DFT results

With HSE06 (partly with r2SCAN force constants) + T-matrix and Boltzmann transport, we obtain for a P dopant on a Si site (P_Si) in 4H-carborundum [P6_3mc] (4H polytype, quasicubic silicon site, +1 charge state, defect density 1 × 10²⁰ cm⁻³, relaxation time approximation at 300 K without phonon-electron scattering) (remark: the same calculation in r2SCAN missed its lab check on dopants that give free carriers; the defect's scattering is probably a little low) a phonon frequency f_50 at 50% of the accumulated κph of 4.8 THz and a mean free path below which phonons carry 50% of the heat of 1000 nm.